formula	space group	method	result
Li2Y2Zr5N8	P-3m1	r2SCAN	density 6.14 g cm⁻³; signed distance to the hull of all other phases (positive above) 65 meV/atom; crystal binding energy relative to isolated atoms 6.31 eV atom⁻¹; N(EF) 0.22 per eV per atom
Cs2PdTe2	C2/m	r2SCAN+rVV10	density 5.58 g cm⁻³; crystal binding energy relative to isolated atoms 3.19 eV atom⁻¹
ordered Hg0.25Cd0.75O	Pmn2_1	r2SCAN	density 7.53 g cm⁻³; signed distance to the hull of all other phases (positive above) 113 meV/atom; crystal binding energy relative to isolated atoms 2.82 eV atom⁻¹
pyrochlore La2Sn2O7	-	r2SCAN+rVV10	density 6.80 g cm⁻³; signed distance to the hull of all other phases (positive above) -120 meV/atom; crystal binding energy relative to isolated atoms 6.10 eV atom⁻¹